Calculated properties

When ordered PdTeI$_{1.5}$Br$_{0.5}$ [Pm] is calculated with DFT (PBEsol) (remark: doubtful: it includes the strain energy of another functional's geometry), the energy of mixing from PdTeI2 and PdTeBr2 in the P21/m structure is 10.10 meV/atom.